First-principles data

Ge5Te6 [R-3]
functional: r²SCAN
magnetic moment: 0.00 μ_B/atom

Rb2NaGaF6 [Fm-3m]
functional: HSE
formation enthalpy: -2.94 eV per atom

Ta5W3 [P4/mmm], (102) surface
functional: r2SCAN+rVV10
WF: 4.22 eV

CuPtF6 [P-1]
functional: r2SCAN+U
formation enthalpy: -1.68 eV per atom

BaMg2Bi2 [P-3m1]
functional: r2SCAN+rVV10
calculated VBM–CBM gap: 1.06 eV

Ge2SiSb3 [C2/m]
functional: r2SCAN+D4
V/N: 28.5 Å³ per atom

AgCd2AlTe4 [I-42m]
functional: r²SCAN
compression modulus: 43 GPa

CaRh2Si2 [I4/mmm]
functional: r²SCAN
formation enthalpy: -1.05 eV per atom